First-principles data

Formula; Symmetry; System; Theory; N(E) within ~0.2 eV of EF [states/eV per atom]
GaAlNBi; Pmn21; +3.6% biaxial strain in the (010) plane, other dimensions held; v2-sregTM; 0.308
PdCdCu3; C2/c; -; PBEsol; 0.307